When Al_4 cluster on the clean TiN(100) surface (lowest-energy structure found, unreacted with the surface) is calculated with GGA-PBEsol (remark: the same calculation in r2SCAN+rVV10 missed its lab check), the average adatom–adatom binding energy per atom of the cluster, isolated-adatom reference (positive = attractive) is 0.66 eV, the energy to remove one atom from the cluster as an isolated adatom is 1.15 eV, the energy per atom above the bulk-metal reference is 0.35 eV, the average energy per atom needed to remove all atoms of the cluster from the surface to vacuum as free atoms is 3.46 eV and the splitting energy into 2-atom + 2-atom adsorbed clusters is 0.95 eV. When wurtzite-type Al$_{0.83}$Sc$_{0.17}$N with lanthanum substituted on 16.7% of the cation sites (fully relaxed, single Al$_{32}$Sc$_8$La$_8$N$_{48}$ SQS, single domain) is calculated with r²SCAN (remark: not checked against measurements), the elastic stiffness coefficient c11 (Voigt notation) is 232 GPa, the elastic stiffness coefficient c12 (Voigt notation) is 129 GPa, the elastic stiffness coefficient c13 (Voigt notation) is 110 GPa, the elastic stiffness coefficient c33 (Voigt notation) is 235 GPa and the elastic stiffness coefficient c44 (Voigt notation) is 65 GPa. When a Si dangling bond (backed by three Si, a model of the Pb1 centre) near the interface of SiO2 on Si(001) under 1.5% biaxial compression (1.0 Å from interface 1 on the Si side) is calculated with HSE (remark: one site in one model), the total spin magnetization in charge state -1 is 0.00 μ_B, the d(Si–Si), shortest bond of the Si atom, q = -1 is 2.323 Å and the IAO charge of the Si atom, charge state -1 is -0.39 e. We ran r2SCAN+rVV10 on EtSH adsorbed on bare α-Al2O3(0001) (not dissociated, surface concentration 0.73E14 cm-2) and found that its substrate deformation energy E$_{def}$,sub is 0.29 eV, its deformation energy of the adsorbate is 0.04 eV, its interaction energy of the strained adsorbate and surface in the distortion/interaction analysis is -1.75 eV and its E$_{ads}$,nl (nonlocal dispersion part of the adsorption energy) is -0.28 eV. When S at the Σ5 (310)[001] symmetric tilt grain boundary in fcc Rh (most stable interstitial site, one solute atom per 0.91 nm²) is calculated with r²SCAN (remark: this method missed its lab check), the ΔE$_{seg}$ (bulk Rh substitutional reference, negative = exothermic segregation) is -1.84 eV. When an O atom (bonded to 1 H at 1.00 Å and 3 Hf at 2.14 to 2.34 Å; bonded to the added H; 4.2 Å into the amorphous HfO2 from the interface) at interstitial H (charge +1; 4.7 Å into the amorphous HfO2 from the interface) in a stack of amorphous Al$_2$O$_3$ capped with amorphous HfO$_2$ is calculated with HSE06 ΔSCF (remark: atoms' shifts narrowly missed their lab check; one small model of the interface), the ΔE$_B$(O 1s) relative to the same atom in the defect-free system is 1.92 eV. We ran HSE06//r2SCAN+rVV10 on the removal of one surface atom as GaCl3(g) on reconstruction of the clean β-phase Ga$_2$O$_3$ (010) face, with 5.1 O removed per nm² and 2 Cl put in place of each (surface unit cell of 1.37 nm²) (remark: not checked against measurements; a rebuilt layer, which a real surface needn't reach; an upper bound) and found that its E$_{removal}$ (easiest site found, any ligands from the surface) is 1.19 eV. We ran HSE on Cs2AgAuCl6 in Fm-3m (r2SCAN structure) (remark: without dispersion, so weakly bound layers or chains may lie too far apart) and found that its Fermi velocity averaged over the Fermi surface is 6.86 ×10⁵ m/s. When an O atom (in CHO2; bonded to H and C) of reacted HCOOH (split into CHO2 (on Ru) and H (on Ru)) on bare Ru(0001) slab (coverage = 0.99/nm2) is calculated with PBEsol ΔSCF on r2SCAN+rVV10 geometries (remark: not checked against measurements; other products may be lower), the XPS chemical shift of O 1s vs. O bonded to H and C in the free HCOOH molecule, corrected by adding the adsorbate-free surface's work function is -2.40 eV. When a pair made of the H interstitial and a Si-on-C antisite defect (H$_{\mathrm{i}}$–Si$_{\mathrm{C}}$) in 4H-carborundum (4H polytype, charge -1, Cs symmetry, local vibrational mode: the highest of 3, mainly a stretch of Si-H) is calculated with RPBE at r2SCAN's lattice, the wave number within the harmonic approximation is 1879 cm^-1. When loss of one I atom from adsorbed SiFI$_2$ to the surface, forming SiFI* and I*, on Si-terminated TiSi$_2$ (C54) (111) is calculated with rev-vdW-DF2, the stretched Si-I bond length in the TS geometry (bond breaking) is 3.31 Å, the abs(ν$_{imag}$) at the TS, rigid slab is 25 cm^-1, the Bader charge on the adsorbate in the transition state (net) is -0.56 e and the ZPE(TS) − ZPE(reactant state) is 0.00 eV. We ran PBE0-D3(BJ)/SMD//B3LYP-D4 with no outer waters on the aqueous conversion of [Ru(CH3N5)2(OH)2(H2O)2]⁺ (octahedral, doublet, ligand bound by 2 ring N, protonated at ring N ×2) to [Ru(CH2N5)(CH3N5)(OH)(H2O)3]⁺ (octahedral, doublet, ligand bound by 2 ring N, protonated at ring N) (balanced by liquid water; ligand, in any protonation state: 5-aminotetrazolate) (remark: not checked against measurements) and found that its standard Gibbs energy difference (products − reactants) at 25 °C is 21.3 kJ mol⁻¹. We ran scalar-relativistic ωB97M-V on a neutral Ar atom interacting with a neutral Xe atom in vacuum (lowest electronic state found, relative to the separated-atom limit) (remark: the same calculation in r2SCAN missed its lab check on noble gases' repulsion below 80 eV) and found that its V(r = 1.2 Å) is 96.01 eV, its V(r = 1.3 Å) is 68.09 eV, its V(r = 1.4 Å) is 49.07 eV, its V(r = 1.5 Å) is 36.29 eV, its V(r = 1.6 Å) is 27.36 eV and its V(r = 1.8 Å) is 15.77 eV. When a C atom (in C8H13Pt; bonded to 3 H and Pt; C-Pt 2.06 Å) of reacted Pt(MeCp)Me3 (split into C8H13Pt (on Si) and CH3 (on Si)) on clean NiSi(010) (Pnma setting, b the shortest axis) (coverage = 0.89/nm2) is calculated with r2SCAN ΔSCF on r2SCAN+rVV10 geometries (remark: its lab check passed, but had no case like this; the thin slab distorts; the surface is metastable, as it has a lower form; other products may be lower), the binding energy E$_b$ of the carbon 1s level with respect to the Fermi energy after calibration to one experimental line is 284.11 eV. We ran HISS on the N_O defect in a-In-Ga-Zn-O with a cation ratio of In:Ga:Zn = 3:1:2 (relative to half a molecule each of N$_2$ and O$_2$, electron chemical potential at the CBM, O site originally bonded to In at 2.08, 2.09 and 2.12 Å) (remark: a learned potential made the glass; not checked against measurements, and a related check on crystals missed; a single hole may be bound too weakly; one site in one model) and found that its ΔE$_f$ (charge 0) is 4.56 eV. We ran PBE0-D3(BJ)/SMD//B3LYP-D4 on aqueous Ta-O scission with H$_2$PO$_4$⁻ as the etching species (TaO(OH)$_2$-OTaO(OH)$_2$ cluster for Ta$_2$O$_5$) (3 additional explicit water molecules, 1 M etchant, pathway in which the metal first binds the incoming group) (remark: this method missed its lab check; includes the metal's uptake of water; the metal may hold too few waters; forms with a further bridge, which can be much lower, were left out) and found that its Gibbs free energy of association of the separated reactants into the reactant complex at 25 °C is -48.2 kJ mol⁻¹, its first transition-state free energy referenced to the reactants at infinite separation (tantalum–oxygen bond formation, 25 °C) is -27.4 kJ mol⁻¹, its G$_{rel}$ of the 1st intermediate (intact bond, new metal-bound group other than H2O, T = 25 °C, referenced to separated reactants) is -83.0 kJ mol⁻¹, its relative Gibbs energy of TS2 (hydrogen transfer, 25 °C, separated reactants as zero) is -51.3 kJ mol⁻¹, its G$_{rel}$ of intermediate 2 after coordination of a new non-water ligand to the metal and before bond cleavage (25 °C, reference: separated reactants) is -60.0 kJ mol⁻¹ and its Gibbs free energy of the product complex relative to the separated reactants at 25 °C is -37.6 kJ mol⁻¹. We ran CCSD(T)//ωB97X-D3(BJ) on the Ag(N$_2$)⁻ + Cl dissociation channel of electron attachment to an isolated AgCl(N$_2$) molecule (remark: not checked against measurements) and found that its 0 K thermochemical threshold energy is 2.36 eV. When Ti migration by the vacancy mechanism in RuAl in Pm-3m (on Al's site, paired with a vacancy of Al) is calculated with optB86b-vdW on r2SCAN geometries (remark: not checked against measurements; activation energies built on it missed their lab check), the migration barrier in all three dimensions is 3.19 eV and the highest transition-state energy among the impurity hops, referenced to the ground-state impurity–vacancy complex is 3.19 eV. When the gas-phase reaction TeH(NiPr2) → Te + HNiPr2 is calculated with ωB97M-V//PBE0-D3(BJ) (remark: not checked against measurements; spin-orbit coupling is treated only roughly), the enthalpy of reaction at 298 K is 38.6 kJ mol⁻¹, the reaction Gibbs energy, Δ$_r$G, at T = 298 K and p = 1 bar is -1 kJ mol⁻¹, the reaction Gibbs energy, Δ$_r$G, at T = 500 K and p = 1 bar is -28 kJ mol⁻¹ and the reaction Gibbs energy, Δ$_r$G, at T = 700 K and p = 1 bar is -54 kJ mol⁻¹. We ran r²SCAN on wurtzite-type AlN with gadolinium substituted on 25% of the cation sites (zero pressure, one Al$_{36}$Gd$_{12}$N$_{48}$ SQS) and found that its open-circuit longitudinal sound velocity along the c axis is 7.66 km/s. We ran transition-state theory on ωB97M-V//r2SCAN+rVV10 on the reaction O-H* + MoO2Cl2 → O-MoO2Cl* + HCl at a full inhibitor layer of bis(dimethylamino)dimethylsilane (bound by SiMe2(NMe2)2 + 2 H* → SiC4H13N* + C2H7N; 2.0 per nm²), less one molecule per cell, on a-WO$_3$ with 4.1 OH/nm² (W native oxide model) (lateral cell area 1.46 nm², under 10 Pa of gas) (remark: not checked against measurements; from a constrained structure, not a true saddle; one patch of a glass that a learned potential made; with estimated vibrations) and found that its log10 of the site-normalised net rate (s⁻¹) at 250 °C, parallel reactions not considered is 4.1, its log10 of the site-normalised net rate (s⁻¹) at 400 °C, parallel reactions not considered is 3.4 and its log10 of the site-normalised net rate (s⁻¹) at 550 °C, parallel reactions not considered is 2.7. When a C atom (in C9H24HfN3; bonded to 3 H and C; C-C 1.51 Å; one of 2 alike) of the adsorbed product of the step Hf(NEtMe)4 → Hf(NEtMe)3* + NEtMe* on clean (100) surface of germanium with p(2×2) ordering of buckled dimers (coverage = 0.78/nm2) is calculated with HSE06 ΔSCF on r2SCAN+rVV10 geometries (remark: not checked against measurements; the product may have lower forms), the C 1s binding energy shift relative to C bonded to 3 H and one C in gas-phase Hf(NEtMe)4 is -0.56 eV. We ran r2SCAN+rVV10//rev-vdW-DF2 on N$_2$H$_4$ on Cl/Mo(110) at an Cl precoverage of 5.3 atoms/nm² (1.12 nm² surface supercell) (remark: the same calculation in rev-vdW-DF2 missed its lab check on clean surfaces) and found that its adsorption energy E$_{ads}$ (negative = bound) is -1.48 eV and its change in adsorption energy relative to the clean surface (positive = weaker binding) is 0.40 eV. We ran PBEsol (partly with r2SCAN force constants) + T-matrix and Boltzmann transport on In on Si's site in beta-Si3N4 in P63/m (charge -3, In relaxed off the site, like an interstitial beside a vacancy, no free-carrier scattering, 1e20 defects/cm³, averaged over directions) (remark: the same calculation in r2SCAN missed its lab check on dopants that give free carriers; the defect's scattering is probably a little low; this method makes the pure crystal's conductivity far too high) and found that its lattice thermal conductivity κ$_L$ at room temperature including only the force-constant perturbation of the defect is 70.5 W/m-K.